Computed values

## bare MgO(100), C atom (bonded to O and Mo; one of 5 alike) of intact adsorbed Mo(CO)6, coverage 0.71 per nm²
r2SCAN on r2SCAN+rVV10 geometries results
remark: a bond of the surface opens
C Bader charge (ground state): 0.79 e
range (max − min) of C 1s shifts over like atoms in the initial-state approximation: 0.35 eV

## reaction 2 Ni(iPr-dad)2(g) + 3 Al(CH3)3(g) → Ni2Al3(s) + 11 CH3CCH(g) + 8 HCN(g) + 39/2 H2(g), iPr-dad: 1,4-diisopropyl-1,4-diazabutadiene
RPBE//rev-vdW-DF2 results
remark: this method missed its lab check, putting depositions too far uphill
reaction energy (electronic): 31.96 eV
free energy of reaction, ΔG_r, at 200 °C and a partial pressure of 1 bar for each gas: 3.78 eV
free energy of reaction, ΔG_r, at 300 °C and a partial pressure of 1 bar for each gas: -1.00 eV
free energy of reaction, ΔG_r, at 400 °C and a partial pressure of 1 bar for each gas: -5.82 eV

## 4-layer stack of BN in Ab Ca Bc Cb stacking, stacking notation starts at the bottom, capitals mark anions
rev-vdW-DF2 results
remark: not checked against measurements; this method probably binds layers somewhat too strongly
binding energy per interface between layers: 21.10 meV Å⁻²

## Ga-Zn-O in the amorphous phase (Ga:Zn at. ratio 5:1), Zn atom (bonded to 4 O; 3.55 Å from the defect) at an O vacancy with one H 3.9 Å away (charge +1; as H on metal; the missing O was bonded to 3 Ga; the metals nearest to the vacant site are Ga at 1.8 Å, Ga at 2.1 Å, Ga at 2.4 Å, Ga at 2.9 Å and Ga at 3.2 Å)
HSE06 on r2SCAN geometries results
remark: such values missed their lab check; a learned potential made the glass
⁶⁷Zn quadrupole coupling C_Q (eQV_zz/h): -29.1 MHz

## In-Zn-O in the amorphous phase (In:Zn at. ratio 1:3), Zn atom (bonded to 4 O; to 5 O without the defect; 3.95 Å from the defect) at an O vacancy (charge +2; the missing O was bonded to 4 Zn; nearest metals Zn at 1.9 Å, Zn at 2.1 Å, Zn at 2.4 Å, Zn at 2.9 Å and Zn at 2.9 Å)
LAK on r2SCAN geometries results
remark: such values missed their lab check; a learned potential made the glass
⁶⁷Zn quadrupole coupling C_Q (eQV_zz/h): 14.9 MHz

## In-Zn-O in the amorphous phase (In:Zn at. ratio 5:1), O atom (bonded to 3 In; to 4 In without the defect; 3.12 Å from the defect) at interstitial H (charge +1; as a hydroxyl; nearest metals In at 2.6 Å, In at 2.8 Å, In at 2.9 Å, In at 2.9 Å and In at 3.1 Å)
DFT (r2SCAN) results
remark: not checked against measurements; a learned potential made the glass; without the cell's charged background, about 0.2 eV higher per unit of positive charge; with the core hole its sign may differ
initial-state O 1s core-level shift (CLS) from the mean O binding energy in the defect-free film: -0.25 eV
ΔE_B(O 1s, initial state) with respect to the same site in the defect-free cell: -0.41 eV

## reaction IrO(EtCp)* → IrO* + (EtCp)* on Ir(100)
harmonic transition-state theory on r2SCAN+rVV10//rev-vdW-DF2 results
remark: the same calculation in rev-vdW-DF2 missed its lab check on barriers
common logarithm of the rate constant of the back reaction in s⁻¹ per site, at 300 °C and unit coverages: -3.3

## 4H-carborundum (space group P6₃mc), (Mg_Si + Ti_Si) complex, 4H polytype, charge 0, spin 1, on the quasi-cubic site of Si and the quasi-cubic site of Si, about C1 symmetry, nucleus: Si with 4 C at 1.86 to 1.88 Å, 1.86 Å from the atom with the most spin
r2SCAN on HSE06 geometries results
remark: the ground state is unsure; the isotropic part lacks core polarization
²⁹Si isotropic hyperfine coupling constant: 12.5 MHz
²⁹Si dipolar hyperfine coupling T (A∥ = a_iso + 2T): -0.34 MHz